DFT results

crystal	space group	theory	remark	result
wolframite-type nickel tungstate	-	a test of r2SCAN+U's magnetic order (no splitting calculated)	not an altermagnet	mean altermagnetic splitting in HSE06 0.000 eV
ZrCrSe4	P3m1, no. 156	r2SCAN+rVV10	-	formation energy -1.0 eV/atom
In2ZnY3(110)	P4/mmm, no. 123	r²SCAN	-	surface energy 1.1 J/m2
RhScTe	F-43m, no. 216	HSE06	-	calculated least direct gap 0.99 eV